When a V_N in a TiN(001)-electrode stack of amorphous HfO2 (interface 1, electrode-side interfacial plane, coordination 5 Ti, 8.6×10^13 cm^-2) is calculated with LAK (remark: one site in one model; not checked against measurements), the formation energy at the metal gate Fermi level, chemical potential from N2 molecules is 2.84 eV.
We ran ωB97M-V/SMD//B3LYP-D4 with 12 explicit outer waters on the aqueous half-reaction [WO(OH)2(H2O)3]²⁺ + H⁺ + e⁻ ⇌ [WO(OH)(H2O)4]²⁺ (remark: the method's mean absolute error on like measurements is 0.19 V) and found that its standard reduction potential E° versus the standard hydrogen electrode is 0.06 V.
We ran optB88-vdW//rev-vdW-DF2 on Sc(C2H4)I2 adsorbed on Al/Sc-terminated Al3Sc(111) (remark: the same calculation in rev-vdW-DF2 missed its lab check) and found that its E_f (vs. Sc(s), CH4(g), HI(g), H2(g)) is -3.97 eV.
When O_i in a-In-Ga-Zn-O (In:Ga:Zn = 1:2:1) (at a site where it rests at charge 0 as a peroxide ion, with O bonded to In at 2.14 Å, In at 2.20 Å, and O bonded to Zn at 2.01 Å, Zn at 2.21 Å, In at 2.25 Å, Fermi level at the conduction band minimum, against ½O2) is calculated with HSE06 hybrid DFT (remark: a learned potential made the glass; not checked against measurements, and a related check on crystals missed; a single hole may be bound too weakly; one site in one model), the E_form, charge state -1 is 0.46 eV.
We ran scalar-relativistic Hartree-Fock on a free pair of neutral barium and iridium atoms (head-on impact, CM-frame energies, lowest electronic state obtained) (remark: not checked against measurements; lacks spin-orbit coupling, which matters here) and found that its apsis of the collision at 3 eV is 1.960 Å, its apsis of the collision at 10 eV is 1.737 Å, its apsis of the collision at 30 eV is 1.522 Å and its apsis of the collision at 100 eV is 1.265 Å.
When the gas-phase reaction Co(acac)(C2H4)2 → Co(acac)(C2H4) + C2H4 (acac: acetylacetonato) is calculated with a collision-limit estimate on ωB97M-V//PBE0-D3(BJ) (remark: not checked against measurements; a ground state's spin is unsure; at the collision or kT/h limit), the upper-limit estimate of log10(k_∞ / s⁻¹) at T = 200 °C is 13.0, the upper-limit estimate of log10(k_∞ / s⁻¹) at T = 300 °C is 13.1 and the upper-limit estimate of log10(k_∞ / s⁻¹) at T = 400 °C is 13.1.
We ran r²SCAN ΔSCF on r²SCAN+rVV10 geometries on a C atom (in C3H9Si; bonded to 3 H and Si; C-Si 1.90 Å) of the adsorbed product of the step SiMe3Cl → SiMe3* + Cl* on bare α-Al2O3(0001) (coverage 0.73 per nm²) (remark: not checked against measurements; the product may have lower forms) and found that its C 1s core-level shift with respect to C bound to 3 H and Si in gaseous trimethylchlorosilane is -0.64 eV, its initial-state part of the C 1s shift (relative to C bonded to 3 H and Si in gaseous SiMe3Cl) is 0.49 eV and its final-state (screening) part of the C 1s shift (relative to C bonded to 3 H and Si in gaseous SiMe3Cl) is -1.13 eV.
We ran HSE06 hybrid DFT on As on Si's site next to interstitial C in diamond cubic Si [Fd-3m] (in its lowest form at each charge) and found that its relaxation volume ΔV_rel of the -1 charge state, Fermi energy at the valence band edge is 6.6 Å³, its Ω_rel for q = -1 with E_F at the conduction-band minimum is 9.4 Å³, its biaxial strain coefficient of the defect formation energy ((001) plane, tensile positive), lowest value over all orientations, charge state -1, Fermi energy at the valence-band edge is -152 meV/%, its biaxial strain coefficient of the defect formation energy ((001) plane, tensile positive), highest value over all orientations, charge state -1, Fermi energy at the valence-band edge is 153 meV/%, its strain derivative of the defect formation energy for uniaxial stress along [110] (tensile strain positive), charge state -1, E_F at the VBM, minimum over defect orientations is -90 meV/% and its upper limit over orientations of the formation energy vs. tensile strain slope, uniaxial stress along [110], charge -1, Fermi energy at the valence band edge is 109 meV/%.
When a vacancy of Sn in unsupported monolayer SnSe in the puckered phase is calculated with r²SCAN+rVV10 (remark: depends on the cell's size; one charge is never the lowest in HSE06 (negative U); such values missed their lab check), the acceptor level (−1/0) above E_v is 0.34 eV, the acceptor level (−1/0) below E_c is 1.05 eV and the ε(0/-1) vs. vacuum is -4.31 eV.
When one impact of a neutral 25 eV He atom on bare W(100) (incident along the normal, on a line that passes 1.87 Å from W at the top and 1.94 Å from W at the top, slab at 0 K, depths below the host's highest atom, negative above it) is calculated with r²SCAN molecular dynamics (remark: one trajectory, not a mean), the projectile's kinetic energy 11.9 fs into the simulation is 1.37 eV, the projectile's kinetic energy 13.7 fs into the simulation is 14.78 eV, the projectile's kinetic energy 18.3 fs into the simulation is 19.62 eV, the projectile's kinetic energy 20.4 fs into the simulation is 22.23 eV, the projectile's kinetic energy 22.4 fs into the simulation is 22.71 eV and the projectile's kinetic energy 26.3 fs into the simulation is 22.93 eV.
When O on C's site next to a vacancy of Si in 4H-SiC [P63mc] (4H polytype, charge +1, spin 3/2, on the hexagonal site of C and the quasi-cubic site of Si, about Cs symmetry, nucleus: Si with 4 C at 1.85 to 1.89 Å, 1.85 Å from the atom with the most spin, mean of 4 alike) is calculated with DD-PBE0 on HSE06 geometries (remark: a state with opposed spins is lower; not HSE06's ground state), the local spin population from Voronoi analysis is 0.014 electrons.
We ran r²SCAN with HSE06 band edges + a polaron self-interaction correction on carbon on the zirconium site (C_Zr) in ordered Hf0.5Zr0.5O2 [Cmmm] (remark: the carriers may be the host's own; a charge may not be stable; the host's gap may be too narrow; the carriers probably lie mostly on the host's atoms) and found that its transition level (+1/+4) above E_v is 0.75 eV and its transition level (+1/+4) below E_c is 4.55 eV.
We ran r2SCAN meta-GGA on an O atom (bonded to 2 In and 2 Zn; 3.04 Å from the defect) at interstitial H (charge -1; as a hydroxyl; nearest metals Zn at 2.2 Å, Ga at 2.2 Å, Ga at 2.6 Å, Zn at 2.8 Å and In at 3.1 Å) in amorphous InGaZnO4 (remark: such values missed their lab check; a learned potential made the glass; metals trap two of the electrons, and in HSE06 such forms are almost never as stable as charge +1; includes a lasting rearrangement of the glass) and found that its C_Q(¹⁷O) is 1.61 MHz and its EFG tensor asymmetry is 0.48.
We ran r²SCAN+rVV10 on EtCOOH adsorbed on bare θ-TaN(0001), ending in Ta (coverage 1.12 × 10¹⁴ cm⁻², molecular state) (remark: the surface is metastable, as it has a lower form; at best metastable, as a reacted form is lower in r2SCAN+rVV10) and found that its net charge of the adsorbed species by Bader partitioning is -1.20 e and its change in surface work function due to the adsorbate is -1.24 eV.
We ran rev-vdW-DF2 on Hf_Mo–V_Te complex in free-standing monolayer 2H-MoTe2 (remark: not checked against measurements) and found that its association energy (> 0 is attractive) for neutral defects is 0.22 eV.
We ran ωB97X-D3(BJ) on gaseous tBu-dad⁻ (doublet, anion of: 1,4-di-tert-butyl-1,4-diazabutadiene) and found that its algebraically smallest Hirshfeld charge of an individual CH3 moiety is -0.05 e, its most positive Hirshfeld charge on a single CH3 group is -0.03 e, its Hirshfeld charge on each C atom that bears no H is -0.04 e, its per-atom N Hirshfeld charge is -0.30 e, its Hirshfeld charge on each CH group is -0.05 e and its Hirshfeld spin population per CH3 group (minimum value) is 0.01.
We ran r²SCAN + defect scattering theory on Al on Nb's site in Al3Nb [I4/mmm] (D022 structure) (remark: not checked against measurements; only the initial slope, as a whole at.% may add far less; may not be converged with the cell's size) and found that its orientationally averaged specific residual resistivity (dilute limit) is 250 μΩ cm per at.%, its a-axis residual resistivity per atomic percent in the dilute limit is 289 μΩ cm per at.% and its out-of-plane (c-axis) residual resistivity per at.%, dilute limit is 173 μΩ cm per at.%.
When an O atom (in C2H7HfO3; bonded to C and Hf; accepting an H bond from O; one of 2 alike) of the adsorbed product of the step O-Hf(OMe)3* + H2O → O-Hf(OH)(OMe)2* + MeOH (earlier: Hf(OMe)4 monomer binds at O-H and loses OMe as MeOH) on hydroxylated α-cristobalite SiO2(101) (single silanols, 4.9 OH/nm²) (adsorbed at an areal density of 0.61/nm²) is calculated with r²SCAN ΔSCF on r²SCAN+rVV10 geometries (remark: its lab check passed, but had no case like this; the product may have lower forms), the binding energy E_b of the oxygen 1s level with respect to the vacuum level of the surface without adsorbates (calibrated to one measured line) is 537.18 eV, the O 1s binding energy shift relative to the substrate peak is -0.79 eV, the initial-state contribution to the O 1s core-level shift relative to the substrate peak is -0.33 eV and the final-state term of ΔE_B(O 1s) relative to the substrate peak is -0.46 eV.
We ran a collision-limit estimate on CCSD(T)//PBE0-D3(BJ) with Lindemann falloff on the gas-phase reaction WI3 → WI2 + I (remark: not checked against measurements) and found that its log10 of the upper limit to the rate constant in s⁻¹ at 300 °C in 100 Pa of N2 is -13.3.
When Li on Be's site in wurtzite BeO [P63mc] (charge -1, no free-carrier scattering, 1e20 defects/cm³, averaged over directions) is calculated with PBEsol (partly with r²SCAN force constants) + T-matrix and Boltzmann transport (remark: the same calculation in r2SCAN missed its lab check on dopants that give free carriers; the defect's scattering is probably a little low), the lattice thermal conductivity at 300 K with defect scattering from force-constant changes only is 236 W/m-K.
When the gas-phase reaction [Zn(OEt)2]2 → 2 Zn(OEt)2 is calculated with r²SCAN-D4//PBE0-D3(BJ) (remark: not checked against measurements), the enthalpy change of dissociation at 298 K is 163.3 kJ mol⁻¹.
When a C atom (in C2H5Zn; bonded to 2 H, C and Zn) of reacted ZnEt2 (split into C2H5Zn (on Ge) and C2H5 (on Ge)) on Ge(100)-p(2×2) (clean, buckled dimers) (adsorbed at an areal density of 0.78/nm²) is calculated with r²SCAN ΔSCF on r²SCAN+rVV10 geometries (remark: not checked against measurements; other products may be lower), the core-level C 1s binding-energy shift (relative to C bonded to 2 H, C and Zn in gaseous ZnEt2) is -1.16 eV, the initial-state part of the C 1s shift (relative to C bonded to 2 H, C and Zn in gaseous ZnEt2) is 0.63 eV and the final-state (screening) part of the C 1s shift (relative to C bonded to 2 H, C and Zn in gaseous ZnEt2) is -1.79 eV.
When the aqueous reaction of HCl with Ti(OH)3-NH2 (a model cluster for the oxidised surface of titanium nitride) that breaks the Ti–N bond (3 additional explicit water molecules, 1 M preassociated etchant, incoming ligand binds to the metal first) is calculated with ωB97M-V/SMD//B3LYP-D4 (remark: this method missed its lab check; includes the metal's uptake of water; the metal may hold too few waters), the electronic energy of the pre-reaction complex with respect to the separated reactants is -116.1 kJ mol⁻¹, the ΔE_elec of TS1 (Ti-Cl formation) vs. separated reactants is 15.2 kJ mol⁻¹, the electronic energy of the first intermediate (bond intact, new non-water ligand on the metal) relative to the separated reactants is -18.1 kJ mol⁻¹, the relative electronic energy of TS2 (2 H transfers, separated reactants as zero) is 12.5 kJ mol⁻¹, the E_el(INT2) − E_el(separated reactants) with the bond intact and a new non-H2O ligand on the metal is -109.7 kJ mol⁻¹ and the ΔE(TS3, Ti–N cleavage) relative to isolated reactants is -71.9 kJ mol⁻¹.
When HfNi4As2 [P42/mnm] (at the r2SCAN equilibrium geometry) is calculated with r²SCAN + Boltzmann transport with a constant mean free path (remark: not checked against measurements), the three-axis average of the transverse orbital MR at a field-mean free path product of 100 T nm is 1.7 %, the three-axis average of the transverse orbital MR at a field-mean free path product of 1000 T nm is 42 %, the orbital contribution to the longitudinal magnetoresistance at Bλ = 100 T nm, averaged over x, y and z is 0.87 % and the orbital contribution to the longitudinal magnetoresistance at Bλ = 1000 T nm, averaged over x, y and z is 15 %.
We ran RPBE on substitutional Sb on Si sites at the (112)[1-10] symmetric tilt grain boundary of C11b-MoSi2 (0.82 nm² per solute atom) (remark: not checked against measurements) and found that its free-surface minus interface segregation energy per solute atom (Rice-Wang, negative = embrittling), with the most stable site on either fracture surface is -1.82 eV.
When a Cl atom (in Cl3Si; bonded to Si, and to Ti of the surface; one of 2 alike) of reacted SiCl4 (split into Cl3Si (on Ti) and Cl (on Ti)) on clean TiN(100) surface (adsorbed at an areal density of 0.86/nm²) is calculated with r²SCAN ΔSCF on r²SCAN+rVV10 geometries (remark: not checked against measurements; other products may be lower), the Cl 2p3/2 core-electron binding energy shift (ΔCEBE) relative to Cl bound to Si in an isolated SiCl4 molecule once the adsorbate-free substrate's work function is added is -4.19 eV, the ΔBE_initial(Cl 2p3/2) vs. Cl bonded to Si in SiCl4(g), with Φ of the adsorbate-free surface added is -1.77 eV and the Cl 2p3/2 core-level shift minus its initial-state part, both relative to Cl bonded to Si in gas-phase SiCl4 and with the adsorbate-free surface work function added is -2.42 eV.
We ran PBEsol on r²SCAN geometries on interstitial Mo in amorphous Pd80Si20 (seeded in the largest open-volume sites and relaxed, site-averaged) (remark: not checked against measurements; a learned potential made the glass; the electronic state varies in some hops) and found that its solution energy at the saddle point of the lowest-barrier hop, relative to bulk Mo is 2.23 eV.
We ran CCSD(T)//ωB97X-D3(BJ) on the gas-phase dissociative electron attachment e⁻ + MePO3H2 → CH2P(O)(OH)2⁻ + H (parent molecule: methylphosphonic acid) (remark: not checked against measurements) and found that its thermodynamic energy threshold E_thr at 0 K is 2.54 eV.
We ran r²SCAN + Boltzmann transport with a constant mean free path on MoCo2B4 [Immm] (crystal structure from r²SCAN, cell edges a, b, c in order of increasing length) (remark: this method missed its lab check) and found that its Hall carrier concentration n_H at 295 K (from the magnitude of the mean R_H) is 4.56 ×10²² cm⁻³ and its carrier Hall mobility normalised to a mean free path of 1 nm at 295 K is 0.938 cm²/(V s).
We ran r²SCAN with HSE06 band edges on interstitial Ni in hexagonal La2O3 [P-3m1] (remark: a lower state may be missing; the carriers may be the host's own; a charge may not be stable; a further charge may be stable) and found that its maximum stable charge state, q_max is 4 e.
We ran r²SCAN+rVV10//PBE0-D3(BJ) on the gas-phase reaction Al(dmap)(CH3)2 → Al(CH3N(CH2)CH2CH(CH3)O)(CH3) + CH4 (dmap: 1-dimethylamino-2-propoxide) (remark: the same calculation in ωB97M-V missed its lab check on main-group barriers) and found that its ΔH‡(298 K), single step is 222.2 kJ mol⁻¹.
We ran r²SCAN-D4//ωB97X-D3(BJ) on gaseous HCS (name: thioformyl radical) (remark: not checked against measurements) and found that its vertical IP is 8.61 eV, its vertical electron affinity (VEA) is 0.34 eV, its EA_ad is 0.72 eV and its vertical photodetachment energy of the anion is 1.12 eV.